Simulation summary

compound & symmetry & system & functional & remark & result \\
\hline
the gas-phase reaction FeCp2 + HF → FeCpF + CpH & - & - & PBE0-D3(BJ) & not checked against measurements & molar enthalpy of reaction, Δ_rH_m, at 298 K 52.9 kJ mol⁻¹; entropy of reaction at 298 K and 1 bar 105 J/(mol K) \\
COS adsorbate on the clean (0001) surface of ruthenium & - & coverage 0.99 per nm², intact & r²SCAN+rVV10 & at best metastable, as a reacted form is lower in r2SCAN+rVV10 & shortest S(adsorbate)-Ru(surface) bond length 2.41 Å; largest adsorption-induced change in S-C bond length 0.036 Å; largest adsorption-induced change in C-O bond length -0.004 Å \\
interstitial O in amorphous InGaZnO4 & - & at a site where it rests at charge 0 as a peroxide ion, with O bonded to Zn at 1.97 Å, Zn at 2.02 Å, In at 2.52 Å, and O bonded to Ga at 1.92 Å, In at 2.23 Å & r2SCAN meta-GGA & a learned potential made the glass; not checked against measurements, and a related check on crystals missed; a single hole may be bound too weakly; one site in one model; a lower form of another sort isn't counted & correlation energy U -0.55 eV \\
an isolated pair of neutral Mg and Zr atoms & - & lowest electronic state found, spin-unrestricted & scalar-relativistic PBE0 & unlike r2SCAN's & difference between the numbers of majority- and minority-spin electrons at 1.5 Å 0.00 \\
gas-phase reaction GaH2F → GaH + HF & - & - & transition-state theory on PBE0-D3(BJ) & not checked against measurements & base-10 logarithm of the high-pressure limiting rate constant (in s⁻¹) at 200 °C -11.0; base-10 logarithm of the high-pressure limiting rate constant (in s⁻¹) at 300 °C -6.6; base-10 logarithm of the high-pressure limiting rate constant (in s⁻¹) at 400 °C -3.6 \\
α-quartz SiO2 & - & osmium atom occupying a silicon lattice site (OsSi), net spin 0 μB at charge 0 and 1 μB at charge -1, in a metastable form at charge -1 & DD-r²SCAN & the spin is unsure; a lower electronic state was found; such values missed their lab check & vertical emission energy for radiative capture of an electron by the defect in charge state 0 2.01 eV; vertical absorption energy for exciting an electron from the defect at charge -1 to the conduction band 6.15 eV; vertical luminescence energy for valence-band hole capture, initial defect charge -1 4.43 eV; E_abs for hole photoemission to the valence band from q = 0 (vertical) 8.57 eV \\
cyclo[CCHCH(O)CHCH] adsorbed on W(110) & - & - & rev-vdW-DF2 & some starts fell apart, so it may be short-lived & Bader charge on the adsorbate (net) -1.89 e; change in work function due to adsorption of one adsorbate per 1.14 nm² -0.51 eV; highest-frequency harmonic mode of the adsorbate 3054 cm^-1 \\
distorted cubic TaN(100) without adsorbates & - & C atom (in C3H9Si; bonded to 3 H and Si; C-Si 1.92 Å) of reacted SiMe3(NHSiMe3) (split into C3H10NSi (on Ta) and C3H9Si (on Ta)), coverage 0.65 per nm² & RPBE ΔSCF on r²SCAN+rVV10 geometries & not checked against measurements; the thin slab distorts; the surface is metastable, as it has a lower form; the slab is probably too thin, so it may be 0.4 eV off; other products may be lower & core-level C 1s binding-energy shift (relative to C bonded to 3 H and Si in gaseous SiMe3(NHSiMe3), after adding the adsorbate-free surface's work function) -1.95 eV \\
CH3N(CH3)CH2CHNCH3 on the mixed nickel/silicon-terminated NiSi (111) surface & - & - & optB88-vdW//rev-vdW-DF2 & the same calculation in rev-vdW-DF2 missed its lab check & E_ads (negative if bound) -2.81 eV; formation energy (gas-phase references: CH4, NH3, H2) 3.12 eV \\
amorphous Si2N2O surface model with NH2, OH and NH groups at respective areal densities of 1.7, 3.4 and 3.4 nm⁻² & - & reaction O-H* + B2H6 → O-BH2* + BH3* + H2 (with further changes of bonds), 1.18 nm² cell & r²SCAN+rVV10 & not checked against measurements; its edge-sharing tetrahedra may be unusually reactive; one patch of a glass that a learned potential made; other bonds change too; the gaseous product is hardly bound there; the slab has a lower form & final-state energy with products adsorbed, relative to reactants at infinite separation -0.19 eV \\
gaseous SiMe3(CH2Ph) & - & name: (benzyl)trimethylsilane & r²SCAN-D4//ωB97X-D3(BJ) & not checked against measurements & vertical ionisation energy (VIE) 8.09 eV; adiabatic ionisation energy 7.69 eV \\
reaction Si(O)HBr(g) → SiHBr(g) + O(g) & - & - & CCSD(T)//ωB97X-D3(BJ) & not checked against measurements & dissociation energy at 0 K 5.98 eV \\
elementary step CH2* → CH* + H* on CH-precovered Ir(111) (7.8 CH/nm²) & - & 1.03 nm² cell & rev-vdW-DF2 & this method missed its lab check on clean surfaces' barriers; the clean surface's value is doubtful & transition-state energy relative to that on the clean surface, both referenced to the gas phase 0.51 eV \\
indium zinc oxide (amorphous, 1 In per 5 Zn) & - & O atom (bonded to 3 In; 2.70 Å from the defect) at interstitial H (charge +1; as a hydroxyl; nearest metals Zn at 2.4 Å, In at 2.8 Å, Zn at 2.8 Å, Zn at 2.8 Å and In at 2.9 Å) & r2SCAN meta-GGA & such values missed their lab check; a learned potential made the glass; includes a lasting rearrangement of the glass; the sign means little, as η is near 1 & ¹⁷O quadrupole coupling constant (C_Q) 3.93 MHz; η (EFG) 0.99 \\
gaseous GaMe(iPr)⁺ & - & singlet, cation of: isopropyl(methyl)gallium & ωB97X-D3(BJ) & - & Hirshfeld charge on Ga 0.82 e; q_Hirshfeld(CH₃) 0.05 e; Hirshfeld charge of the iPr ligand 0.13 e \\
(001)-oriented CuCl2 surface & - & reaction CuI* + Cl* → Cu vacancy + CuClI(g) at a top Cu atom (originally bonded to 4 Cl), 1.67 nm² cell & HSE06-D3(BJ)//r²SCAN+rVV10 & not checked against measurements; a lower magnetic state may exist; its electronic state is in doubt & desorption energy (E_des) of the etch product 3.60 eV \\
gaseous TiCl(NH2)2⁺ & - & singlet, cation of: diamidochlorotitanium & ωB97X-D3(BJ) & - & Hirshfeld charge on Ti 0.87 e; Hirshfeld charge on Cl -0.04 e; stockholder (Hirshfeld) charge on each amido group 0.08 e \\
PCl3 adsorbed on hydroxylated α-Al2O3(0001), with 15.3 bridging OH per nm² & - & coverage 0.73 per nm², reacted: split into PCl2 (on O) and HCl (with H from the surface, unbound), 1 P-Cl bond opened & r²SCAN+rVV10 & not checked against measurements; other products may be lower & reactive adsorption energy relative to the gas-phase molecule (negative = exothermic) -1.07 eV \\
clean AlN(10-10) surface & - & C atom (in C3H9Si; bonded to 3 H and Si; one of 2 alike) of the adsorbed product of the step SiMe3(NMe2) → SiMe3* + NMe2*, coverage 1.08 per nm² & r²SCAN ΔSCF on r²SCAN+rVV10 geometries & not checked against measurements; the product may have lower forms & C 1s core-level shift relative to C bonded to 3 H and one Si in gas-phase SiMe3(NMe2) -1.01 eV; C 1s core-level shift in the initial-state approximation, referenced to C bonded to 3 H and Si in gaseous Me3SiNMe2 0.23 eV; electronic relaxation component of the C 1s core-electron binding energy (CEBE) shift from C coordinated by 3 H and one Si in gas-phase N,N-dimethyltrimethylsilylamine -1.24 eV \\
adlayer of iPr-amd on Co/Si-terminated CoSi(100) & - & 1.56 nm² cell, iPr-amd: N,N'-diisopropylacetamidinate & rev-vdW-DF2 & not checked against measurements; a forced packing, past saturation & coverage-dependent average formation energy per adsorbate, θ = 2.6 nm⁻², relative to CH4, NH3 and H2 in the gas phase 6.21 eV \\
gas-phase reaction GeH3(iBu) → GeH4 + Me2C=CH2 & - & - & CCSD(T)//PBE0-D3(BJ) & not checked against measurements & molar enthalpy of reaction, Δ_rH_m, at 298 K 90.4 kJ mol⁻¹ \\
Sb substituting for Si at the coincidence interface of tetragonal MoSi2(110) with Ti-terminated TiN(111) & - & one solute atom per 0.71 nm², matched at 4:9 surface cells, rotated by 0.1°, TiN strained by 0.9% and 0.6% & DFT (PBEsol) & not checked against measurements; an idealized interface, with no sites tried inside the TiN & segregation energy at the most stable site, relative to a substitutional site in bulk MoSi2 (negative = favorable segregation) -0.59 eV \\
CoSi2 & Fm-3m, #225 & fluorite-type structure, in compression along [110], other stresses relaxed & r2SCAN meta-GGA & past the first instability in r2SCAN & compressive true stress σ_true at 14% compressive strain 14.8 GPa; compressive true stress σ_true at 16% compressive strain 18.3 GPa; compressive true stress σ_true at 18% compressive strain 20.9 GPa; compressive true stress σ_true at 20% compressive strain 24.2 GPa; compressive true stress σ_true at 21% compressive strain 24.0 GPa; compressive true stress σ_true at 22% compressive strain 22.3 GPa \\
loss of one H atom from adsorbed CHCHCH to the Hf/N-terminated HfN(100) surface, leaving CHCHC* and H* & - & - & harmonic transition-state theory on optB88-vdW//rev-vdW-DF2 & the same calculation in rev-vdW-DF2 missed its lab check on barriers; the program warned about an electronic state; a much lower path may exist & log10(k_f/s⁻¹) at 200 °C -3.4; log10(k_f/s⁻¹) at 300 °C -0.6; log10(k_f/s⁻¹) at 400 °C 1.5; log₁₀(k_−1/s⁻¹), reverse step, per site with θ = 1 for each reacting adsorbate, T = 300 °C 4.0 \\